baddeleyite-type HfO₂, Hᵢ–Vac_O complex, charge -2, spin 1/2, on the O site with 4 Hf at a mean 2.20 Å, about C1 symmetry, nucleus: Hf with 1 H at 1.96 Å and 6 O at 2.10 to 2.31 Å, 3.22 Å from the atom with the most spin | r2SCAN on HSE06 geometries (remark: hardly checked against measurements for such a metal; the orbital term is left out, and may be large; the isotropic part lacks core polarization) | isotropic ¹⁷⁷Hf hyperfine coupling a 7.23 MHz | axial ¹⁷⁷Hf hyperfine coupling b (A∥ = a + 2b) 5.16 MHz